Computed values

- MgZnS2 (P3m1), +1.2% biaxial strain in the (0001) plane: DFT (PBEsol) theoretical smallest valence-to-conduction band gap at the same k-point 2.289 eV
- MgPtCuIn (F-43m): hybrid DFT (HSE06) D(E) averaged from about 0.2 eV below to about 0.2 eV above EF 0.247 states/eV per atom, average electron speed at the Fermi level 13.40 10⁵ m/s, G_Hill 34.57 GPa, VRH-averaged elastic modulus E 94.29 GPa, C11 130.1 GPa, C12 108.0 GPa
- Ru4Ti3W (No. 123): hybrid DFT (HSE06) (remark: doubtful: it includes the strain energy of another functional's geometry) enthalpy of formation -0.7 eV per atom
- MnCuFe2Pt2Ni6 (I4mm): AM05 D(E) averaged from about 0.4 eV below to about 0.4 eV above EF 1.093 states/eV per atom, near-EF spin polarization -28.34 %, largest on-site spin moment 3.305 Bohr magnetons
- dimolybdenum boride (Mo2B) (No. 162): DFT (r2SCAN) crystallographic density Dx 8.590 g/cm^3, mean nearest-neighbor separation 2.152 Å, cell parameter a 5.328 Å, c-axis lattice parameter 4.781 Å, mean bond length at the B site for 6-fold coordination 2.155 Å [measured: Mo2B (tetragonal, I4/mcm): density = 9.2 g/cm³ (298 K)]
- La2O6ScY (No. 146): WC orientationally averaged effective hole mass (harmonic average) 1.542 m₀, energy of mixing ΔE_mix (reference states: LaScO3 and LaYO3, both in space group R-3) 6.067 meV atom⁻¹
- NaTlO (R-3m): r2SCAN+rVV10 average volume per atom 18 Å³ per atom
- Al5P4Sb (No. 160), on the lattice of Al5As4Sb: DFT (r2SCAN) theoretical smallest valence-to-conduction band gap at the same k-point 1.012 eV